Computed values

When BeP2 in P21/c is calculated with r2SCAN shifted to the HSE06 gap, the refractive index in the long-wavelength limit is 2.89, the optical dielectric constant is 8.35, the real part of the complex refractive index at 589 nm is 3.17, the long-wavelength refractive-index anisotropy is 0.086, the birefringence value (Δn) at λ = 589 nm is 0.222 and the direct absorption edge (α = 1 μm⁻¹) is 2.04 eV.
When Hf2Ni9Sn in P4/mmm is calculated with r2SCAN meta-GGA, the unscreened Drude ħω_p is 2.00 eV, the lowest of the three principal unscreened plasma energies is 1.21 eV, the lowest plasmon excitation energy is 15.75 eV, the plasmonic quality factor −ε_1/ε_2 at 633 nm is 0.21, the solar energy absorption of an opaque layer is 39 % and the daylight transmittance of a 10 nm film is 17 %.
We ran r2SCAN+rVV10 on K2YBiTe4 in P2/m and found that its principal component of the electric field gradient at the yttrium site is 0.64 ×10²¹ V/m², its EFG asymmetry (Y) is 0.85, its principal component of the electric field gradient at the bismuth site is 5.54 ×10²¹ V/m², its EFG asymmetry (Bi) is 0.43, its unsigned quadrupole coupling constant (QCC) of Bi is 56.5 MHz and its position of the highest-frequency peak in the bismuth NQR spectrum is 9.28 MHz.
We ran r2SCAN meta-GGA on Bi2ZnPdO6 in R3 and found that its m_h (∥ ab) is 4.0 m_0 and its hole effective mass along the c axis is 1.3 m_0.
We ran r2SCAN meta-GGA on TiGaSb in P4/nmm and found that its orbital-resolved DOS at E_F for Ti 3d (eV⁻¹ per Ti atom) is 1.39, its orbital-resolved DOS at E_F for Ga 4s (eV⁻¹ per Ga atom) is 0.030, its orbital-resolved DOS at E_F for Ga 4p (eV⁻¹ per Ga atom) is 0.40, its orbital-resolved DOS at E_F for Sb 5s (eV⁻¹ per Sb atom) is 0.011 and its orbital-resolved DOS at E_F for Sb 5p (eV⁻¹ per Sb atom) is 0.23.
We ran r2SCAN meta-GGA on DyIrGe in Pnma and found that its average QTAIM atomic volume of Dy is 15.6 Å³, its average QTAIM atomic volume of Ir is 23.3 Å³ and its average QTAIM atomic volume of Ge is 16.7 Å³.
When Bi3InSe6 in Cmc21 is calculated with r2SCAN+rVV10, the formation energy per atom is -0.43 eV per atom.
We ran r2SCAN meta-GGA on La4Ce3TbN8 in R-3m and found that its formation energy per atom is -1.64 eV per atom.
We ran r2SCAN meta-GGA on CaRh2Ga3 in P6/mmm and found that its average QTAIM atomic volume of Ca is 13.3 Å³, its average QTAIM atomic volume of Rh is 20.5 Å³ and its average QTAIM atomic volume of Ga is 16.2 Å³.
We ran r2SCAN meta-GGA on Ba5Pd2Sb in I4/mcm and found that its total spin moment (SOC included) is 0.45 μB per formula unit.
We ran r2SCAN+rVV10 on Rb3Np2ZrSe6 in C2/m and found that its mean atomic volume is 30.2 Å³ per atom.
When SrFeF6 in P-1 is calculated with r2SCAN+U, the principal component of the electric field gradient at the strontium site is -5.31 ×10²¹ V/m², the EFG asymmetry (Sr) is 0.35, the unsigned quadrupole coupling constant (QCC) of Sr is 39.2 MHz, the position of the highest-frequency peak in the strontium NQR spectrum is 6.46 MHz, the principal component of the electric field gradient at the iron site is 6.57 ×10²¹ V/m² and the EFG asymmetry (Fe) is 0.81.
We ran r2SCAN+rVV10 on K5Sb2As2 in C2/m and found that its mean atomic volume is 34.9 Å³ per atom.
When ScIrGa2 in P21/m is calculated with r2SCAN meta-GGA, the mean Bader effective charge Q_B of Sc is 1.64 e, the mean Bader effective charge Q_B of Ir is -1.76 e and the mean Bader effective charge Q_B of Ga is 0.06 e.
We ran r2SCAN meta-GGA on Nb6GaSb in Pm-3 and found that its μ_0M is 0.082 T and its spin polarization of the density of states at the Fermi level is -9 %.
We ran r2SCAN meta-GGA on MgPd2Si in Pnma and found that its unscreened Drude ħω_p is 4.22 eV, its lowest of the three principal unscreened plasma energies is 4.13 eV, its lowest plasmon excitation energy is 16.92 eV, its plasmonic quality factor −ε_1/ε_2 at 633 nm is 0.26, its solar energy absorption of an opaque layer is 41 % and its daylight transmittance of a 10 nm film is 30 %.